Simulation summary

When V_O + F near the interface of a-SiO2 on a-InGaZnO4 (model 2) (at a depth of 5.7 Å in amorphous SiO2 from interface 2) is calculated with HISS (remark: one site in one model; not checked against measurements), the binding energy (positive if bound) relative to a free F atom (charge +1 before and after) is 7.04 eV, the binding energy (positive if bound) relative to a free F atom (charge 0 before and after) is 5.55 eV, the binding energy (positive if bound) relative to a free F atom (Fermi level at the VBM of amorphous InGaZnO4) is 3.69 eV, the binding energy (positive if bound) relative to a free F atom (Fermi level at mid-gap of amorphous InGaZnO4) is 5.46 eV and the binding energy (positive if bound) relative to a free F atom (Fermi level at the CBM of amorphous InGaZnO4) is 6.28 eV.

When a C dangling bond with three Si neighbors and an added F atom near the polar 4H-SiC/SiO2 interface in model 3 (0.9 Å inside 4H-SiC from interface 2, SiO2/4H-SiC on the (000-1) C face) is calculated with r2SCAN (remark: one site in one model; the site was built around H, so may be tight; a lower structure may be missing; not checked against measurements), the binding energy (positive if bound) relative to a free F atom (charge 0 before and after) is 3.94 eV, the binding energy (positive if bound) relative to a free F atom (Fermi level at the VBM of 4H-SiC) is 3.94 eV and the binding energy (positive if bound) relative to a free F atom (Fermi level at mid-gap of 4H-SiC) is 3.94 eV.

We ran HISS on a Si dangling bond (backed by three Si, a model of the Pb1 centre) with added F near the interface of SiO2 on Si(001) (0.7 Å into the Si from interface 2) (remark: one site in one model; the site was built around H, so may be tight; a lower structure may be missing; not checked against measurements) and found that its binding energy (positive if bound) relative to a free F atom (charge 0 before and after) is 5.73 eV, its binding energy (positive if bound) relative to a free F atom (Fermi level at the VBM of Si) is 5.73 eV, its binding energy (positive if bound) relative to a free F atom (Fermi level at mid-gap of Si) is 5.73 eV and its binding energy (positive if bound) relative to a free F atom (Fermi level at the CBM of Si) is 5.61 eV.

When N replacing O, plus added F, near the interface of an amorphous Al2O3 layer on amorphous InGaZnO4 (at a depth of 2.5 Å in amorphous InGaZnO4 from interface 1) is calculated with r2SCAN (remark: one site in one model; not checked against measurements), the binding energy (positive if bound) relative to a free F atom (charge 0 before and after) is 3.23 eV.